With DFT-LDA, we obtain for the (001) face-centered cubic Ni surface (3.5 Å film) (remark: doubtful: it includes the strain energy of another functional's geometry) a surface energy of 2.9 J/m². In experiments on Ni (Fm-3m), the mean surface energy is 1.81 J/m² (solid at melting point). With AM05, we obtain for Cd2Hg5Te7 in R3m (remark: doubtful: it includes the strain energy of another functional's geometry) a formation energy of -0.3 eV per atom. Calculations on the (110) SnS$_{2}$ surface in I$\bar{4}$2d (10.2 Å film) with DFT (PBEsol) yield an ionization potential of 6.5 eV. Measurements on SnS2 (P-3m1) find an ionisation energy of 6.44 eV (single crystal, 300 K, slight surface contamination, possible band bending, XPS). With DFT-LDA, we obtain for a neutral O vacancy (4-fold site) in Na3BiO4 in P2/c (32-atom cell, from the pure elements) (remark: doubtful: it includes the strain energy of another functional's geometry) a formation energy of 2.6 eV.